Computed values

Formula & Symmetry & Case & Method & Remark & Magnetic moment [μB/atom] \\
\hline
monoclinic PtNi$_2$(100) surface & C2/m & 15.4 Å thin film & HSE06 & doubtful: the cells may be in different spin or electronic states, so their differences needn't come from the stated change & 0.82 \\